Simulation summary

Ba₃Ag₂Al₇ in R3̄m; r2SCAN; permittivity at 633 nm (ε1) -4.9; permittivity at 633 nm (ε2) 21
Y2TiSi2 in P4/mbm; r2SCAN; electrons per atom (filled shells, Y 4d) 2.2; band centre from the Fermi level (filled shells, Y 4d) -1.94 eV; electrons per atom (filled shells, Ti 3d) 2.8; band centre from the Fermi level (filled shells, Ti 3d) -0.83 eV; electrons per atom (filled shells, Si 3p) 3.1; band centre from the Fermi level (filled shells, Si 3p) -2.42 eV
Pb2CeMnO6 in C2/m; r2SCAN+U; electron density of states mass 24 m_e; effective density of conduction states at 300 K 2.9e+21 per cm³; distance to the next conduction band of its spin 0.00 eV; hole mass 0.79 m_e; hole density of states mass 1.5 m_e; effective density of valence states at 300 K 4.5e+19 per cm³
FeSbSe in P2₁/c; HSE06; calculated least direct gap 1.43 eV; calculated band gap with spin-orbit coupling 1.15 eV; calculated least direct gap with spin-orbit coupling 1.43 eV
LaCu₂As₂O₄Se₂ in C2/m; r2SCAN; volume 17.9 Å³ per atom
NdRuSi in P4/nmm; r2SCAN; unscreened plasma energy of free electrons 3.50 eV; least unscreened plasma energy over polarisations 3.27 eV; lowest plasmon 7.93 eV; sunlight absorbed by an opaque piece 50 %; daylight through a 10 nm film 26 %; width of hyperbolic range 0.00 eV
A15 Ta₃Ge; r2SCAN; reflectance (450 nm) 55 %; reflectance (550 nm) 55 %; reflectance (633 nm) 58 %; reflectance (650 nm) 58 %
ScMg₅Ag₆ in Immm; r2SCAN; mean Bader charge (Sc) 1.55 e; mean Bader charge (Mg) 1.55 e; mean Bader charge (Ag) -1.55 e
KGdCoO₃ in Cmcm; r2SCAN; mean spins with what they induce (Gd) 6.97 μB; mean spins with what they induce (Co) 2.97 μB
La₂Zn₃In₃ in Pmmm; r2SCAN; absorption of a small sphere in water (400 to 700 nm) 21 μm²/μm³; absorption of a small sphere in water (700 to 1350 nm) 3.0 μm²/μm³
Ba₄InO in Cmcm; r2SCAN+rVV10; mean Bader charge (Ba) 0.92 e; mean Bader charge (In) -2.20 e; mean Bader charge (O) -1.49 e
C₁₄H₁₀Br₂HgN₄S₂ in C2/c; r2SCAN+rVV10; calculated least direct gap 3.00 eV; calculated band gap with spin-orbit coupling 2.92 eV
SrZnIn₃ in I4mm; r2SCAN; field gradient Vzz (Sr) 2.06 ×10²¹ V/m²; field gradient's asymmetry (Sr) 0.00; quadrupole coupling size (Sr) 15.2 MHz; highest NQR line (Sr) 2.54 MHz; field gradient Vzz (Zn) -2.28 ×10²¹ V/m²; field gradient's asymmetry (Zn) 0.00
Ba₂AuSi₃ in Fmmm; r2SCAN; interband ε2 (3 eV) 12; interband ε2 (5 eV) 8.1
Ag₆Au₂Ga in C2/m; r2SCAN; states at the Fermi level 0.27 per eV per atom
Ag₂AuTe₂ in C2/m; r2SCAN+rVV10; states at Fermi level with spin-orbit coupling 0.31 per eV per atom
Bi₃Se₄ in C2/m; r2SCAN+rVV10; states at Fermi level with spin-orbit coupling 0.42 per eV per atom
PuCoSn in P6̄2m; r2SCAN; electrons per atom (filled shells, Sn 5s) 1.2; band centre from the Fermi level (filled shells, Sn 5s) -7.59 eV; electrons per atom (filled shells, Sn 5p) 2.6; band centre from the Fermi level (filled shells, Sn 5p) -2.71 eV
MnPd₄ in I4/m; r2SCAN; quadrupole coupling size (Pd) 29.6 MHz; highest NQR line (Pd) 8.87 MHz
Rb₂NaTiCl₆ in Immm; r2SCAN+U+rVV10; electron density of states mass 2.8 m_e; effective density of conduction states at 300 K 1.2e+20 per cm³; distance to the next conduction band of its spin 0.02 eV; distance to the conduction bottom of the other spin 0.64 eV; hole mass 4.1 m_e; hole density of states mass 2.3 m_e
lead(II) zirconate in R3̄c; r2SCAN; hole mass (in the ab plane) 0.85 m_e; hole mass (along c) 0.81 m_e
Li₂FeGeO₄ in Pmn2₁; r2SCAN+U; electron mass (along c) 0.44 m_e; electron mass (along b) 0.48 m_e; electron mass (along a) 0.52 m_e
Au₃In₃Sb in R3̄; r2SCAN; calculated band gap with spin-orbit coupling 0.00 eV
TiNbVAl in F4̄3m; r2SCAN; volume 16.2 Å³ per atom
BaPdAuBi2 in P21/m; r2SCAN+rVV10; plasma frequency 3.51 eV; rms Fermi velocity 5.83 ×10⁵ m/s; resistivity times mean free path 24.9 ×10⁻¹⁶ Ω m²; lowest plasma frequency 2.80 eV; highest plasma frequency 4.06 eV; resistivity times mean free path along best axis 19.2 ×10⁻¹⁶ Ω m²
MgZrZn11 in C2/m; r2SCAN; mean interband ε2 from 800 to 2500 nm 39
KIn₂UCl₈ in P2/m; r2SCAN+rVV10; sizes of spin moments (with spin-orbit coupling, U) 1.06 μB; net spin moment (with spin-orbit coupling) 0.93 μB per formula unit
Pd2TiSb in P4/mmm; r2SCAN; resistivity times mean free path along worst axis 20.6 ×10⁻¹⁶ Ω m²
tungsten diboride in R3̄m; r2SCAN; formation energy -0.35 eV per atom
ordered AgGe₀.₅Si₀.₅Te₂ in Fmm2; HSE06; calculated least direct gap 0.64 eV; calculated band gap with spin-orbit coupling 0.42 eV; calculated least direct gap with spin-orbit coupling 0.60 eV
Ta3Cr3N in Fd-3m; r2SCAN; nearest neighbours (Ta–N) 2.16 Å; nearest neighbours (Cr–Cr) 2.44 Å
HfZrZn₂In in Amm2; r2SCAN; electrons per atom (filled shells, Hf 5d) 3.4; band centre from the Fermi level (filled shells, Hf 5d) -1.82 eV; electrons per atom (filled shells, Zr 4d) 3.4; band centre from the Fermi level (filled shells, Zr 4d) -1.62 eV; electrons per atom (filled shells, Zn 3d) 9.9; band centre from the Fermi level (filled shells, Zn 3d) -7.31 eV